* Sn₂SeS (No. 26): r²SCAN+rVV10 bulk modulus 32 GPa
* GaAl₂N₃ (gallium aluminum nitride) (No. 44): r2SCAN bulk modulus 206 GPa
* ScZrBi2 (Pmma): r²SCAN+rVV10 bulk modulus 76 GPa
* NiIrGe₂ (nickel iridium germanide) (No. 31): r2SCAN bulk modulus 170 GPa